DFT results

formula	space group	method	result
Sc₄RhIn	No. 216	r²SCAN	cell volume per atom 21.7 Å^3/atom
GdBiOSe₂	No. 129	r2SCAN+rVV10 shifted to the HSE06 gap	ordinary refractive index at 589 nm 4.21; real part of the refractive index for E ∥ c at 589 nm 3.49
LaCoRh₂B	No. 123	r²SCAN	mean La Bader volume 18.2 Å3; mean Co Bader volume 13.1 Å3; mean Rh Bader volume 17.6 Å3; mean B Bader volume 7.9 Å3
Ag₃BiSe₃	No. 161	r2SCAN+rVV10 shifted to the HSE06 gap	long-wavelength refractive index 3.28; ε_inf 10.8; optical constant n at 589 nm 4.22; birefringence in the long-wavelength limit 0.073; 589 nm birefringence 0.173; direct optical absorption onset E_onset at 1 μm⁻¹ 1.76 eV
La₂AuZn	No. 225	r²SCAN	5d orbital population per La atom (occupied states) 2.4; centroid of the occupied La 5d PDOS (EF = 0) -2.06 eV; 4f orbital population per La atom (occupied states) 0.2; centroid of the occupied La 4f PDOS (EF = 0) -1.47 eV; 5d orbital population per Au atom (occupied states) 9.5; centroid of the occupied Au 5d PDOS (EF = 0) -4.84 eV
K₂PbS₂	No. 14	r2SCAN+rVV10	me* 0.76 mₑ
Sr₅Ca₃Si₄	No. 6	r²SCAN	incompressibility 36 GPa
CoInSn	No. 70	r²SCAN	3d orbital population per Co atom (occupied states) 8.0; centroid of the occupied Co 3d PDOS (EF = 0) -1.71 eV; 5s orbital population per In atom (occupied states) 1.2; centroid of the occupied In 5s PDOS (EF = 0) -5.54 eV; 5p orbital population per In atom (occupied states) 2.1; centroid of the occupied In 5p PDOS (EF = 0) -4.04 eV
CrPdPt₆	No. 123	r²SCAN	(ρλ)_max (worst transport axis) 9.12 ×10⁻¹⁶ Ω m²
Sc₇Ni₂S₂	No. 44	r²SCAN	relative change in magnetic moment per unit volumetric strain, (dM/M)/(dV/V) 3.07; hydrostatic bulk modulus 87.6 GPa
C₁₉H₁₉NS	No. 4	r2SCAN+rVV10	theoretical electronic band gap 3.08 eV
Cr8O21	P-1	r2SCAN+U	3d orbital population per Cr atom (occupied states) 3.9; normalized first moment of the occupied Cr 3d projected density of states about the VBM -4.02 eV; 2p orbital population per O atom (occupied states) 4.6; normalized first moment of the occupied O 2p projected density of states about the VBM -3.06 eV